DFT results

Compound, Case, Method, Remark, Density of states within about 0.2 eV of the Fermi energy [states/eV per atom]
AgIn5, "(010) film, about 13 Å thick", optB88-vdW, doubtful, 0.390